When monoclinic ordered CdS0.75Te0.25 in C2/c, no. 15 is calculated with PBEsol, the volumetric mass density is 6.453 g/cc, the mean nearest-neighbour (NN) spacing is 2.657 Å, the lattice parameter a is 7.881 Å, the length of lattice vector b is 15.78 Å, the cell length c is 6.804 Å and the conventional unit cell angle β is 125.0 degrees.

We ran HSE06 on orthorhombic MgZn2Te3 in Imm2, no. 44 and found that its volumetric mass density is 4.878 g/cc and its mean nearest-neighbour (NN) spacing is 2.681 Å.

We ran r²SCAN on L12 YAl3 and found that its volumetric mass density is 3.700 g/cc, its mean nearest-neighbour (NN) spacing is 2.998 Å, its lattice parameter a is 4.240 Å and its ⟨d⟩ from the Al site to its 12 NNs is 2.998 Å. When YAl3 (phase not stated) is measured, the density is 3.613 g/cm³ (X-ray density).

When tetragonal Ca2MgAg4In3 in P-4m2, no. 115 is calculated with r²SCAN, the volumetric mass density is 6.178 g/cc, the mean nearest-neighbour (NN) spacing is 2.878 Å, the lattice parameter a is 4.340 Å, the cell length c is 12.56 Å and the mean first-shell distance ⟨R⟩ for the In site is 2.792 Å.